With r2SCAN+U+rVV10, we obtain for RbMoCl6 (space group C2/c) a computed lowest direct bandgap of 0.83 eV.

With r2SCAN, we obtain for Hf4In3 (space group P6/mmm) a V_zz(In) of 9.83 ×10²¹ V/m², an asymmetry parameter of the electric field gradient at In of 0.98, an abs(C_Q) for In of 184 MHz and a highest pure quadrupole resonance frequency of indium of 28.1 MHz.

With r2SCAN, we obtain for Ca2TiO4 (space group I4/mmm) an average electron effective mass of 0.65 m_e.

Calculations on CaRuRhGe2 (space group I-4m2) with r2SCAN yield an unscreened Drude plasma frequency ħω_p of 3.89 eV, a minimum Drude plasma frequency over polarization directions of 3.53 eV, a lowest plasmon frequency of 14.62 eV, a total solar absorptance of an opaque surface of 51 %, a T_lum (film thickness 10 nm) of 31 % and a bandwidth of hyperbolic dispersion of 0.00 eV.

With r2SCAN, we obtain for LiBF4·H2O (space group Pnna) an occupation n_1s per H atom of 0.3, an occupied H 1s band centre relative to the VBM of -5.31 eV, an occupation n_2p per B atom of 0.8, an occupied B 2p band centre relative to the VBM of -4.97 eV, an occupation n_2p per O atom of 5.0 and an occupied O 2p band centre relative to the VBM of -2.24 eV.

With r2SCAN, we obtain for LaAu12Al6 (space group R-3m) an Im ε_inter at ħω = 0.5 eV of 143, an Im ε_inter at ħω = 0.75 eV of 101, an Im ε_inter at ħω = 1 eV of 67, an Im ε_inter at ħω = 1.25 eV of 44, an Im ε_inter at ħω = 1.5 eV of 29 and an Im ε_inter at ħω = 2 eV of 18.

With r2SCAN, we obtain for Sc2Fe2Al (space group Immm) a computed bandgap energy of 0.0 eV.

Calculations on W3Al (space group Pm-3n) with r2SCAN yield a V_zz(W) of 4.14 ×10²¹ V/m², an asymmetry parameter of the electric field gradient at W of 0.00 and a V_zz(Al) of 0.00 ×10²¹ V/m².